DFT results

Be2SiO4 (#148)
functional: an optimally tuned hybrid (PBE-based)
theoretical excess of the least direct gap over the band gap, by the optimally tuned hybrid: 0.06 eV
tuned share of exact exchange at short range: 37.6 %
spread of the Wannier function that it's tuned on: 0.79 Å²

La2CuNbO6 (#14)
functional: an optimally tuned hybrid (PBE-based, with a spin-orbit correction)
theoretical excess of the least direct gap over the band gap, by the optimally tuned hybrid: 0.00 eV

KVO2(TeO3) (#33)
functional: an optimally tuned hybrid (PBE-based, with a spin-orbit correction)
theoretical excess of the least direct gap over the band gap, by the optimally tuned hybrid: 0.05 eV

Li3AgTe2 (#63)
functional: an optimally tuned hybrid (PBE-based, with a spin-orbit correction)
theoretical excess of the least direct gap over the band gap, by the optimally tuned hybrid: 0.00 eV

Li2BaSiSe4 (#121)
functional: an optimally tuned hybrid (PBE-based, with a spin-orbit correction)
theoretical excess of the least direct gap over the band gap, by the optimally tuned hybrid: 0.00 eV

InGe2SbO8 (#15)
functional: an optimally tuned hybrid (PBE-based, with a spin-orbit correction)
theoretical excess of the least direct gap over the band gap, by the optimally tuned hybrid: 0.01 eV

chalcopyrite CuBSe2 (I-42d)
functional: an optimally tuned hybrid (PBE-based, with a spin-orbit correction)
theoretical excess of the least direct gap over the band gap, by the optimally tuned hybrid: 0.00 eV

PbAlF5 (#13)
functional: an optimally tuned hybrid (PBE-based, with a spin-orbit correction)
theoretical excess of the least direct gap over the band gap, by the optimally tuned hybrid: 0.09 eV

Mg2OsH6 (#225)
functional: an optimally tuned hybrid (PBE-based, with a spin-orbit correction)
theoretical excess of the least direct gap over the band gap, by the optimally tuned hybrid: 0.01 eV

Rb2SiS3 (#12)
functional: an optimally tuned hybrid (PBE-based, with a spin-orbit correction)
theoretical excess of the least direct gap over the band gap, by the optimally tuned hybrid: 0.09 eV

ordered Ba0.2Sr0.8O (#87)
functional: an optimally tuned hybrid (PBE-based, with a spin-orbit correction)
theoretical excess of the least direct gap over the band gap, by the optimally tuned hybrid: 0.00 eV

Mg(IO3)2 (#4)
functional: an optimally tuned hybrid (PBE-based, with a spin-orbit correction)
theoretical excess of the least direct gap over the band gap, by the optimally tuned hybrid: 0.06 eV

CdSb2O6 (#162)
functional: an optimally tuned hybrid (PBE-based, with a spin-orbit correction)
theoretical excess of the least direct gap over the band gap, by the optimally tuned hybrid: 0.32 eV

PbCdTeO6 (P312)
functional: an optimally tuned hybrid (PBE-based, with a spin-orbit correction)
theoretical excess of the least direct gap over the band gap, by the optimally tuned hybrid: 0.40 eV

ZrIrSb (#216)
functional: an optimally tuned hybrid (PBE-based, with a spin-orbit correction)
theoretical excess of the least direct gap over the band gap, by the optimally tuned hybrid: 0.40 eV